We ran PBE on TiO2(B) (+2% uniaxial strain along [010]) and found that its longest distance from Ti to its first shell of neighbours is 2.146 Å and its mean transverse strain is -0.595 %.